DFT results

[r2SCAN] InAl5N6 [No. 156] (remark: doubtful): lattice thermal conductivity along the c axis at 300 K = 33.11 W/(m K)
[r2SCAN] Al4PAs3 [Amm2] (remark: without LO-TO splitting): highest zone-center phonon frequency = 405 cm⁻¹
[r2SCAN] WSnO4 [No. 52], +1.5% (001) biaxial strain: lowest optical phonon at the zone centre (negative if imaginary) = -35.66 cm⁻¹
[PET-MAD-S 1.6 (machine-learned potential)] Ba4SrAu2S7O [No. 8], -1.5% (100) biaxial strain: lowest optical phonon at the zone centre (negative if imaginary) = 30.67 cm⁻¹
[M06-SX] InAlAsSb [No. 25], at p = 2 GPa: calculated band gap = 1.03 eV
[PBEsol] ScSi2TaO8 [No. 82]: bulk modulus = 242 GPa
[mBEEF] B2NP [P-4m2], -1.5% biaxial strain in the (110) plane: energy relative to the unstrained cell = 7.569 meV/atom, mean in-plane stress, positive in tension = -9.127 GPa
[TM] SrNi2As2 [No. 164]: density of states within about 0.2 eV of the Fermi level = 0.617 states/eV per atom